Relaxed structures from a DFT study of the etch step *Ti + *OH + HBr(g) → *Ti-Br + H2O(g) (HBr turning OH into H2O; once the site has reacted with 1 HBr) on bare anatase TiO2(001)

They can include metastable forms and reference structures, such as a clean host or a free molecule. Learned potentials proposed many of the starting structures, and made any amorphous part.

A slab (BrHO72Ti36), relaxed in r2SCAN+rVV10 with the first 54 atoms held:
110
Lattice="11.3252 0 0 0 11.3252 0 0 0 25" pbc="T T F"
O 3.769 2.027 6
O 7.544 2.027 6
O 11.319 2.027 6
O 3.769 5.802 6
O 7.544 5.802 6
O 11.319 5.802 6
O 3.769 9.577 6
O 7.544 9.577 6
O 11.319 9.577 6
Ti 3.769 3.681 6.552
Ti 7.544 3.681 6.552
Ti 11.319 3.681 6.552
Ti 3.769 7.456 6.552
Ti 7.544 7.456 6.552
Ti 11.319 7.456 6.552
Ti 3.769 11.231 6.552
Ti 7.544 11.231 6.552
Ti 11.319 11.231 6.552
O 1.882 0.134 6.915
O 5.657 0.134 6.915
O 9.432 0.134 6.915
O 1.882 3.909 6.915
O 5.657 3.909 6.915
O 9.432 3.909 6.915
O 1.882 7.684 6.915
O 5.657 7.684 6.915
O 9.432 7.684 6.915
O 3.769 3.637 8.476
O 7.544 3.637 8.476
O 11.319 3.637 8.476
O 3.769 7.412 8.476
O 7.544 7.412 8.476
O 11.319 7.412 8.476
O 3.769 11.187 8.476
O 7.544 11.187 8.476
O 11.319 11.187 8.476
Ti 1.881 3.761 8.87
Ti 5.657 3.761 8.87
Ti 9.432 3.761 8.87
Ti 1.881 7.536 8.87
Ti 5.657 7.536 8.87
Ti 9.432 7.536 8.87
Ti 1.881 11.311 8.87
Ti 5.657 11.311 8.87
Ti 9.432 11.311 8.87
O 1.881 1.839 9.29
O 5.657 1.839 9.29
O 9.432 1.839 9.29
O 1.881 5.614 9.29
O 5.657 5.614 9.29
O 9.432 5.614 9.29
O 1.881 9.389 9.29
O 5.657 9.389 9.29
O 9.432 9.389 9.29
O 1.907 3.729 10.851
O 5.66 3.722 10.859
O 9.411 3.729 10.85
O 1.92 7.504 10.853
O 5.66 7.513 10.861
O 9.398 7.503 10.853
O 1.812 11.277 10.871
O 5.659 11.273 10.862
O 9.507 11.277 10.871
Ti 1.923 5.634 11.241
Ti 9.395 5.635 11.241
Ti 1.844 1.861 11.289
Ti 5.659 1.873 11.29
Ti 9.474 1.863 11.288
Ti 5.66 5.653 11.266
Ti 1.842 9.415 11.281
Ti 5.66 9.429 11.3
Ti 9.477 9.417 11.282
O 11.322 5.566 11.592
O 3.763 1.734 11.68
O 7.556 1.734 11.68
O 11.321 1.903 11.699
O 3.789 5.525 11.655
O 7.53 5.525 11.655
O 11.322 9.214 11.677
O 3.748 9.337 11.697
O 7.571 9.337 11.698
O 1.867 2.033 13.241
O 5.659 1.999 13.246
O 9.451 2.034 13.242
O 1.891 5.746 13.184
O 9.427 5.746 13.184
O 5.659 5.804 13.229
O 1.81 9.534 13.271
O 5.659 9.534 13.25
O 9.509 9.534 13.272
Ti 11.322 5.663 13.468
Ti 3.758 1.775 13.589
Ti 7.56 1.775 13.59
Ti 3.78 5.565 13.59
Ti 7.538 5.565 13.59
Ti 3.75 9.341 13.605
Ti 7.569 9.341 13.605
Ti 11.322 2.32 13.727
Ti 11.322 9.068 13.713
O 3.744 0.11 14.119
O 7.574 0.11 14.12
O 3.779 3.916 14.132
O 7.54 3.915 14.132
O 3.741 7.675 14.131
O 7.577 7.675 14.131
O 11.322 7.393 14.154
O 11.322 4.043 14.255
O 11.322 1.455 15.249
H 11.323 0.535 15.589
Br 0.001 9.81 16.054

A slab (Br2H2O72Ti36), relaxed in r2SCAN+rVV10 with the first 54 atoms held:
112
Lattice="11.3252 0 0 0 11.3252 0 0 0 25" pbc="T T F"
O 3.769 2.027 6
O 7.544 2.027 6
O 11.319 2.027 6
O 3.769 5.802 6
O 7.544 5.802 6
O 11.319 5.802 6
O 3.769 9.577 6
O 7.544 9.577 6
O 11.319 9.577 6
Ti 3.769 3.681 6.552
Ti 7.544 3.681 6.552
Ti 11.319 3.681 6.552
Ti 3.769 7.456 6.552
Ti 7.544 7.456 6.552
Ti 11.319 7.456 6.552
Ti 3.769 11.231 6.552
Ti 7.544 11.231 6.552
Ti 11.319 11.231 6.552
O 1.882 0.134 6.915
O 5.657 0.134 6.915
O 9.432 0.134 6.915
O 1.882 3.909 6.915
O 5.657 3.909 6.915
O 9.432 3.909 6.915
O 1.882 7.684 6.915
O 5.657 7.684 6.915
O 9.432 7.684 6.915
O 3.769 3.637 8.476
O 7.544 3.637 8.476
O 11.319 3.637 8.476
O 3.769 7.412 8.476
O 7.544 7.412 8.476
O 11.319 7.412 8.476
O 3.769 11.187 8.476
O 7.544 11.187 8.476
O 11.319 11.187 8.476
Ti 1.881 3.761 8.87
Ti 5.657 3.761 8.87
Ti 9.432 3.761 8.87
Ti 1.881 7.536 8.87
Ti 5.657 7.536 8.87
Ti 9.432 7.536 8.87
Ti 1.881 11.311 8.87
Ti 5.657 11.311 8.87
Ti 9.432 11.311 8.87
O 1.881 1.839 9.29
O 5.657 1.839 9.29
O 9.432 1.839 9.29
O 1.881 5.614 9.29
O 5.657 5.614 9.29
O 9.432 5.614 9.29
O 1.881 9.389 9.29
O 5.657 9.389 9.29
O 9.432 9.389 9.29
O 5.604 7.514 10.848
O 9.417 7.508 10.838
O 1.919 3.72 10.855
O 5.654 3.718 10.87
O 9.377 3.732 10.859
O 1.92 7.504 10.854
O 1.786 11.289 10.869
O 5.67 11.28 10.871
O 9.489 11.281 10.875
Ti 1.922 5.632 11.234
Ti 9.364 5.633 11.23
Ti 1.855 1.856 11.282
Ti 5.715 1.875 11.329
Ti 9.382 1.855 11.296
Ti 5.645 5.652 11.262
Ti 1.845 9.412 11.273
Ti 5.645 9.422 11.289
Ti 9.46 9.405 11.271
O 3.767 5.511 11.646
O 7.513 5.605 11.615
O 11.318 5.587 11.568
O 3.749 1.754 11.729
O 7.556 1.801 11.716
O 11.312 2.013 11.678
O 11.317 9.223 11.663
O 7.56 9.285 11.67
O 3.734 9.356 11.681
O 1.875 5.705 13.185
O 5.621 5.817 13.208
O 9.433 5.786 13.158
O 1.806 9.524 13.248
O 5.641 9.451 13.229
O 9.474 1.834 13.276
O 1.8 1.872 13.321
O 5.683 1.899 13.308
O 9.501 9.47 13.256
Ti 11.303 5.681 13.424
Ti 3.782 1.722 13.616
Ti 11.309 2.307 13.6
Ti 3.768 5.526 13.579
Ti 7.52 5.634 13.576
Ti 3.741 9.309 13.6
Ti 7.551 9.279 13.581
Ti 11.319 9.055 13.671
Ti 7.571 1.642 13.832
O 7.537 4.005 14.022
O 7.541 11.237 14.021
O 3.753 0.049 14.137
O 3.76 3.858 14.096
O 11.268 3.978 14.129
O 3.702 7.643 14.118
O 0.021 7.387 14.151
O 7.564 7.641 14.203
O 11.127 1.57 15.474
H 11.318 0.614 15.672
H 10.212 1.73 15.829
Br 0.08 9.906 15.984
Br 8.038 1.963 16.269

A slab (Br2O71Ti36), relaxed in r2SCAN+rVV10 with the first 54 atoms held:
109
Lattice="11.3252 0 0 0 11.3252 0 0 0 25" pbc="T T F"
O 3.769 2.027 6
O 7.544 2.027 6
O 11.319 2.027 6
O 3.769 5.802 6
O 7.544 5.802 6
O 11.319 5.802 6
O 3.769 9.577 6
O 7.544 9.577 6
O 11.319 9.577 6
Ti 3.769 3.681 6.552
Ti 7.544 3.681 6.552
Ti 11.319 3.681 6.552
Ti 3.769 7.456 6.552
Ti 7.544 7.456 6.552
Ti 11.319 7.456 6.552
Ti 3.769 11.231 6.552
Ti 7.544 11.231 6.552
Ti 11.319 11.231 6.552
O 1.882 0.134 6.915
O 5.657 0.134 6.915
O 9.432 0.134 6.915
O 1.882 3.909 6.915
O 5.657 3.909 6.915
O 9.432 3.909 6.915
O 1.882 7.684 6.915
O 5.657 7.684 6.915
O 9.432 7.684 6.915
O 3.769 3.637 8.476
O 7.544 3.637 8.476
O 11.319 3.637 8.476
O 3.769 7.412 8.476
O 7.544 7.412 8.476
O 11.319 7.412 8.476
O 3.769 11.187 8.476
O 7.544 11.187 8.476
O 11.319 11.187 8.476
Ti 1.882 3.761 8.87
Ti 5.657 3.761 8.87
Ti 9.432 3.761 8.87
Ti 1.882 7.536 8.87
Ti 5.657 7.536 8.87
Ti 9.432 7.536 8.87
Ti 1.882 11.311 8.87
Ti 5.657 11.311 8.87
Ti 9.432 11.311 8.87
O 1.882 1.839 9.29
O 5.657 1.839 9.29
O 9.432 1.839 9.29
O 1.882 5.614 9.29
O 5.657 5.614 9.29
O 9.432 5.614 9.29
O 1.882 9.389 9.29
O 5.657 9.389 9.29
O 9.432 9.389 9.29
O 1.861 3.735 10.837
O 5.707 3.726 10.843
O 9.407 3.732 10.854
O 1.948 7.5 10.861
O 5.634 7.506 10.868
O 9.396 7.507 10.855
O 1.804 11.284 10.88
O 5.657 11.278 10.865
O 9.519 11.273 10.873
Ti 1.921 5.629 11.244
Ti 9.395 5.64 11.248
Ti 1.894 1.856 11.262
Ti 5.654 1.872 11.274
Ti 9.425 1.857 11.262
Ti 5.663 5.646 11.264
Ti 1.959 9.409 11.302
Ti 5.592 9.428 11.318
Ti 9.423 9.41 11.294
O 3.761 1.83 11.627
O 3.782 5.466 11.643
O 11.316 5.619 11.627
O 7.567 1.725 11.661
O 11.308 1.958 11.672
O 7.543 5.544 11.659
O 0.006 9.213 11.697
O 7.548 9.336 11.709
O 3.76 9.394 11.68
O 1.84 2.036 13.22
O 5.685 2.043 13.202
O 9.455 1.951 13.249
O 1.87 5.648 13.197
O 5.668 5.692 13.218
O 9.438 5.721 13.207
O 1.877 9.423 13.292
O 5.628 9.442 13.282
O 9.474 9.477 13.271
Ti 11.321 5.667 13.5
Ti 7.541 1.749 13.587
Ti 3.775 1.879 13.59
Ti 11.318 2.228 13.558
Ti 3.782 5.498 13.578
Ti 7.541 5.527 13.599
Ti 0.017 9.121 13.568
Ti 7.522 9.284 13.615
Ti 3.771 9.182 13.884
O 3.754 0.261 14.04
O 3.749 7.437 14
O 7.537 0.085 14.103
O 7.58 3.872 14.14
O 7.563 7.609 14.127
O 3.767 3.875 14.241
O 11.285 3.906 14.164
O 0.002 7.45 14.159
Br 0.04 0.078 15.04
Br 3.796 9.493 16.274

A slab (Br2O71Ti36), relaxed in r2SCAN+rVV10 with the first 54 atoms held:
109
Lattice="11.3252 0 0 0 11.3252 0 0 0 25" pbc="T T F"
O 3.769 2.027 6
O 7.544 2.027 6
O 11.319 2.027 6
O 3.769 5.802 6
O 7.544 5.802 6
O 11.319 5.802 6
O 3.769 9.577 6
O 7.544 9.577 6
O 11.319 9.577 6
Ti 3.769 3.681 6.552
Ti 7.544 3.681 6.552
Ti 11.319 3.681 6.552
Ti 3.769 7.456 6.552
Ti 7.544 7.456 6.552
Ti 11.319 7.456 6.552
Ti 3.769 11.231 6.552
Ti 7.544 11.231 6.552
Ti 11.319 11.231 6.552
O 1.882 0.134 6.915
O 5.657 0.134 6.915
O 9.432 0.134 6.915
O 1.882 3.909 6.915
O 5.657 3.909 6.915
O 9.432 3.909 6.915
O 1.882 7.684 6.915
O 5.657 7.684 6.915
O 9.432 7.684 6.915
O 3.769 3.637 8.476
O 7.544 3.637 8.476
O 11.319 3.637 8.476
O 3.769 7.412 8.476
O 7.544 7.412 8.476
O 11.319 7.412 8.476
O 3.769 11.187 8.476
O 7.544 11.187 8.476
O 11.319 11.187 8.476
Ti 1.881 3.761 8.87
Ti 5.657 3.761 8.87
Ti 9.432 3.761 8.87
Ti 1.881 7.536 8.87
Ti 5.657 7.536 8.87
Ti 9.432 7.536 8.87
Ti 1.881 11.311 8.87
Ti 5.657 11.311 8.87
Ti 9.432 11.311 8.87
O 1.881 1.839 9.29
O 5.657 1.839 9.29
O 9.432 1.839 9.29
O 1.881 5.614 9.29
O 5.657 5.614 9.29
O 9.432 5.614 9.29
O 1.881 9.389 9.29
O 5.657 9.389 9.29
O 9.432 9.389 9.29
O 5.608 7.511 10.845
O 9.439 7.504 10.836
O 1.908 3.723 10.856
O 5.664 3.723 10.869
O 9.402 3.735 10.863
O 1.925 7.502 10.853
O 1.798 11.288 10.873
O 5.679 11.277 10.864
O 9.492 11.279 10.878
Ti 1.923 5.636 11.249
Ti 9.387 5.631 11.247
Ti 1.894 1.865 11.294
Ti 5.725 1.874 11.317
Ti 9.355 1.859 11.301
Ti 5.659 5.648 11.267
Ti 1.887 9.416 11.261
Ti 5.652 9.42 11.272
Ti 9.429 9.402 11.258
O 0.008 5.585 11.626
O 7.534 5.616 11.621
O 7.556 9.273 11.649
O 3.769 1.747 11.71
O 7.556 1.798 11.681
O 11.309 1.979 11.708
O 3.769 5.507 11.654
O 0.002 9.218 11.658
O 3.75 9.352 11.666
O 1.883 5.729 13.215
O 5.63 5.833 13.203
O 9.457 5.81 13.182
O 9.479 9.43 13.224
O 1.841 9.501 13.234
O 5.648 9.456 13.215
O 1.853 1.933 13.28
O 5.69 1.895 13.285
O 9.434 1.885 13.297
Ti 11.317 5.674 13.489
Ti 3.796 1.725 13.614
Ti 11.295 2.201 13.567
Ti 3.782 5.529 13.586
Ti 7.534 5.665 13.589
Ti -0.001 9.13 13.562
Ti 3.763 9.313 13.601
Ti 7.544 9.282 13.579
Ti 7.544 1.631 13.888
O 7.558 4.05 14.048
O 7.568 11.21 14.01
O 3.757 0.051 14.131
O 3.784 3.866 14.101
O 11.294 3.904 14.117
O 3.726 7.659 14.14
O 0.03 7.477 14.164
O 7.559 7.657 14.239
Br 11.307 0.003 15.076
Br 7.516 1.949 16.277

A slab (Br2O71Ti36), relaxed in r2SCAN+rVV10 with the first 54 atoms held:
109
Lattice="11.3252 0 0 0 11.3252 0 0 0 25" pbc="T T F"
O 3.769 2.027 6
O 7.544 2.027 6
O 11.319 2.027 6
O 3.769 5.802 6
O 7.544 5.802 6
O 11.319 5.802 6
O 3.769 9.577 6
O 7.544 9.577 6
O 11.319 9.577 6
Ti 3.769 3.681 6.552
Ti 7.544 3.681 6.552
Ti 11.319 3.681 6.552
Ti 3.769 7.456 6.552
Ti 7.544 7.456 6.552
Ti 11.319 7.456 6.552
Ti 3.769 11.231 6.552
Ti 7.544 11.231 6.552
Ti 11.319 11.231 6.552
O 1.882 0.134 6.915
O 5.657 0.134 6.915
O 9.432 0.134 6.915
O 1.882 3.909 6.915
O 5.657 3.909 6.915
O 9.432 3.909 6.915
O 1.882 7.684 6.915
O 5.657 7.684 6.915
O 9.432 7.684 6.915
O 3.769 3.637 8.476
O 7.544 3.637 8.476
O 11.319 3.637 8.476
O 3.769 7.412 8.476
O 7.544 7.412 8.476
O 11.319 7.412 8.476
O 3.769 11.187 8.476
O 7.544 11.187 8.476
O 11.319 11.187 8.476
Ti 1.881 3.761 8.87
Ti 5.657 3.761 8.87
Ti 9.432 3.761 8.87
Ti 1.881 7.536 8.87
Ti 5.657 7.536 8.87
Ti 9.432 7.536 8.87
Ti 1.881 11.311 8.87
Ti 5.657 11.311 8.87
Ti 9.432 11.311 8.87
O 1.881 1.839 9.29
O 5.657 1.839 9.29
O 9.432 1.839 9.29
O 1.881 5.614 9.29
O 5.657 5.614 9.29
O 9.432 5.614 9.29
O 1.881 9.389 9.29
O 5.657 9.389 9.29
O 9.432 9.389 9.29
O 5.607 7.511 10.844
O 9.437 7.504 10.836
O 1.908 3.724 10.856
O 5.663 3.723 10.87
O 9.4 3.735 10.863
O 1.921 7.502 10.853
O 1.798 11.288 10.872
O 5.678 11.277 10.865
O 9.49 11.279 10.877
Ti 1.92 5.636 11.249
Ti 9.385 5.631 11.246
Ti 1.895 1.867 11.292
Ti 5.727 1.874 11.32
Ti 9.357 1.859 11.301
Ti 5.657 5.648 11.267
Ti 1.884 9.417 11.261
Ti 5.651 9.421 11.273
Ti 9.428 9.402 11.259
O 0.005 5.584 11.625
O 7.532 5.617 11.622
O 7.554 9.274 11.649
O 3.769 1.748 11.71
O 7.555 1.798 11.683
O 11.31 1.98 11.705
O 3.767 5.509 11.655
O 0 9.22 11.658
O 3.748 9.35 11.666
O 1.88 5.728 13.214
O 5.628 5.832 13.204
O 9.455 5.808 13.183
O 9.477 9.432 13.224
O 1.838 9.501 13.234
O 5.646 9.456 13.215
O 1.852 1.932 13.279
O 5.69 1.895 13.29
O 9.437 1.88 13.293
Ti 11.313 5.673 13.49
Ti 3.794 1.724 13.613
Ti 11.296 2.2 13.566
Ti 3.78 5.529 13.586
Ti 7.531 5.663 13.589
Ti 11.322 9.131 13.563
Ti 3.761 9.312 13.6
Ti 7.543 9.283 13.579
Ti 7.55 1.631 13.89
O 7.553 4.046 14.045
O 7.565 11.211 14.014
O 3.751 0.048 14.127
O 3.779 3.865 14.099
O 11.293 3.903 14.116
O 3.725 7.657 14.139
O 0.028 7.478 14.163
O 7.556 7.657 14.237
Br 11.308 0.002 15.077
Br 7.601 1.956 16.278
